With r2SCAN + dilute-defect thermodynamics, we obtain for Ni₂Al₃ (P3̄m1) (Ni excess of 0.2 at.%) (remark: this method missed its lab check on diffusion in compounds; a lower path may exist) a total effective activation energy Qc for diffusion parallel to the c axis by the Al antisite/vacancy defect pair at 300 °C, sum of formation and migration terms of 5.43 eV, a total effective activation energy Qc for diffusion parallel to the c axis by the Ni antisite/vacancy defect pair at 300 °C, sum of formation and migration terms of 5.48 eV, an effective activation energy for divacancy-mediated diffusion along the c axis at 300 °C (formation + migration) of 4.99 eV and an effective diffusion activation energy, interstitial Ni, c direction, 300 °C, including formation and migration contributions of 5.21 eV.
Calculations on CuAl (C2/m) (Al excess of 0.2 at.%, monoclinic cell setting with β = 125°) with r2SCAN + dilute-defect thermodynamics (remark: this method missed its lab check on diffusion in compounds; a lower path may exist) yield a total effective activation energy Qc for diffusion parallel to the c axis by the Al antisite/vacancy defect pair at 300 °C, sum of formation and migration terms of 1.55 eV and a total effective activation energy Qc for diffusion parallel to the c axis by the Cu antisite/vacancy defect pair at 300 °C, sum of formation and migration terms of 3.71 eV.
Calculations on Al₂Ti (Cmmm) (Al content 0.2 at.% above stoichiometry, b axis longer than a) with PBEsol + dilute-defect thermodynamics (remark: the same calculation in r2SCAN missed its lab check on diffusion in compounds; may not be converged with the cell's size) yield a total effective activation energy Qb for diffusion parallel to the b axis by the Al antisite/vacancy defect pair at 300 °C, sum of formation and migration terms of 3.03 eV.
Calculations on Cu₃Al (Pmmn) (Al content 0.2 at.% above stoichiometry, b axis longer than a) with RPBE + dilute-defect thermodynamics (remark: the same calculation in r2SCAN missed its lab check on diffusion in compounds; a lower path may exist) yield a total effective activation energy Qc for diffusion parallel to the c axis by the Al antisite/vacancy defect pair at 300 °C, sum of formation and migration terms of 1.58 eV, a total effective activation energy Qc for diffusion parallel to the c axis by the Cu antisite/vacancy defect pair at 300 °C, sum of formation and migration terms of 2.77 eV and an effective activation energy for divacancy-mediated diffusion along the c axis at 300 °C (formation + migration) of 3.03 eV.
Calculations on Ru₂Al₃ (I4/mmm) (Ru excess of 0.2 at.%) with PBEsol + dilute-defect thermodynamics (remark: the same calculation in r2SCAN missed its lab check on diffusion in compounds; uses lower magnetic states in which it wasn't relaxed) yield a total effective activation energy Qc for diffusion parallel to the c axis by the Al antisite/vacancy defect pair at 300 °C, sum of formation and migration terms of 9.56 eV.
With PBEsol + dilute-defect thermodynamics, we obtain for vanadium trialuminide (Al₃V) (I4/mmm) (Al-rich by 0.2 at.%, D0_22 phase) (remark: the same calculation in r2SCAN missed its lab check on diffusion in compounds; uses lower magnetic states in which it wasn't relaxed) an effective activation energy for diffusion in the basal plane via the Al antisite-vacancy pair at 300 °C (formation + migration) of 3.76 eV.